DFT results

C2H4 on an amorphous SiO2 surface with an Si-CH3 density of 4.1 nm⁻², coverage 0.69 per nm², reacted: C3H7 (with CH3 from the surface, on Si)
functional: ωB97M-V//r2SCAN+rVV10
remark: not checked against measurements; one small patch, and a learned potential made the glass; other products may be lower
reactive chemisorption energy, gas-phase reference (negative = exothermic): -1.20 eV

SiCl4/anatase-TiO2(001), clean surface, coverage 0.78 per nm², reacted: split into SiCl3 (on O and Ti) and Cl (on Ti), 1 Si-Cl bond opened
functional: rev-vdW-DF2//r2SCAN+rVV10
remark: not checked against measurements; the real surface's reconstruction is left out; other products may be lower
reactive chemisorption energy, gas-phase reference (negative = exothermic): -2.38 eV

H2S adsorbed on bare Re(0001), coverage 0.95 per nm², reacted: split into S (on Re) and 2 × H (on Re), 2 S-H bonds opened
functional: rev-vdW-DF2
remark: the same calculation in r2SCAN+rVV10 missed its lab check; other products may be lower
reactive chemisorption energy, gas-phase reference (negative = exothermic): -3.99 eV

MeCHO adsorbed on Ru(0001), with a full layer of H in fcc hollows, coverage 0.99 per nm², reacted: C2H5O (with H from the surface, on Ru)
functional: r2SCAN+rVV10
remark: not checked against measurements; other products may be lower
reactive chemisorption energy, gas-phase reference (negative = exothermic): -1.09 eV

InMe3 adsorbed on Si(111), with one Cl on each top Si atom, coverage 0.87 per nm², reacted: split into InC2H6Cl (with Cl from the surface, unbound) and CH3 (on Si), 1 In-C bond opened
functional: r2SCAN+rVV10
remark: not checked against measurements; other products may be lower
reactive chemisorption energy, gas-phase reference (negative = exothermic): -1.54 eV

W(CO)6 on β-Si3N4(0001) with surface coverages of 6.0 NH2/nm² and 6.0 NH/nm², coverage 0.67 per nm², reacted: WC6H2NO6 (with NH2 from the surface, on Si)
functional: rev-vdW-DF2//r2SCAN+rVV10
remark: not checked against measurements; other products may be lower
reactive chemisorption energy, gas-phase reference (negative = exothermic): -0.30 eV

ClF3/a-Al2O3 with 7.2 surface OH groups per nm², coverage 0.90 per nm², reacted: split into OFCl (with O from the surface, unbound) and 2 × F (on Al), 2 Cl-F bonds opened
functional: ωB97M-V//r2SCAN+rVV10
remark: not checked against measurements; one small patch, and a learned potential made the glass; the surface is metastable, as it has a lower form; other products may be lower
reactive chemisorption energy, gas-phase reference (negative = exothermic): -2.71 eV

SiH3(NMe2) adsorbed on bare AlN(10-10), coverage 1.08 per nm², reacted: split into SiC2H8N (on Al and N) and H (on Al), 1 Si-H bond opened
functional: ωB97M-V//r2SCAN+rVV10
remark: not checked against measurements; other products may be lower
reactive chemisorption energy, gas-phase reference (negative = exothermic): -4.16 eV

XeF2 on the clean TiN(111) surface, Ti-terminated, coverage 1.08 per nm², reacted: split into Xe (on Ti) and 2 × F (on Ti), 2 Xe-F bonds opened
functional: rev-vdW-DF2
remark: the same calculation in r2SCAN+rVV10 missed its lab check
reactive chemisorption energy, gas-phase reference (negative = exothermic): -9.42 eV

HfCp2Me2 adsorbed on bare W(110), coverage 0.88 per nm², reacted: split into HfC10H10 (on W) and 2 × CH3 (on W), 4 Hf-C bonds opened
functional: rev-vdW-DF2
remark: the same calculation in r2SCAN+rVV10 missed its lab check; other products may be lower
reactive chemisorption energy, gas-phase reference (negative = exothermic): -2.92 eV

HBr on hydroxylated monoclinic HfO2(-111) with 2.3 terminal and 2.3 bridging OH per nm², coverage 0.76 per nm², reacted: split into Br (on Hf) and H (on O), 1 Br-H bond opened
functional: rev-vdW-DF2//r2SCAN+rVV10
remark: not checked against measurements; other products may be lower
reactive chemisorption energy, gas-phase reference (negative = exothermic): -1.61 eV

HF on hydroxylated β-Ga2O3(010) carrying 5.8 on-top and 5.8 bridging OH groups per square nanometre, coverage 0.73 per nm², reacted: split into F (on Ga) and OH2 (with OH from the surface, unbound), 1 F-H bond opened
functional: ωB97M-V//r2SCAN+rVV10
remark: not checked against measurements; other products may be lower
reactive chemisorption energy, gas-phase reference (negative = exothermic): -1.18 eV

SiH2 on θ = 0.25 ML O (fcc hollows, 2×2) on Ir(111), coverage 0.98 per nm², reacted: split into SiH (on Ir and O) and H (on Ir), 1 Si-H bond opened
functional: r2SCAN+rVV10
remark: not checked against measurements; other products may be lower
reactive chemisorption energy, gas-phase reference (negative = exothermic): -5.87 eV

TiCl4 adsorbed on bare Mo(110), coverage 0.89 per nm², reacted: split into TiCl2 (on Mo) and 2 × Cl (on Mo), 2 Ti-Cl bonds opened
functional: vdW-DF2
remark: the same calculation in r2SCAN+rVV10 missed its lab check; other products may be lower
reactive chemisorption energy, gas-phase reference (negative = exothermic): -2.42 eV

H2S adsorbate on a clean amorphous InGaZnO4 substrate, coverage 0.86 per nm², reacted: split into SH (on Zn) and H (on O), 1 S-H bond opened
functional: HSE06-D3//r2SCAN+rVV10
remark: not checked against measurements; one small patch, and a learned potential made the glass; other products may be lower
reactive chemisorption energy, gas-phase reference (negative = exothermic): -2.14 eV

SiH2I2 adsorbate on a distorted, bare cubic TaN(100) slab, coverage 0.65 per nm², reacted: split into SiH2I (on Ta) and I (on Ta), 1 I-Si bond opened
functional: vdW-DF2
remark: the same calculation in r2SCAN+rVV10 missed its lab check; the thin slab distorts; the surface is metastable, as it has a lower form; other products may be lower
reactive chemisorption energy, gas-phase reference (negative = exothermic): -2.99 eV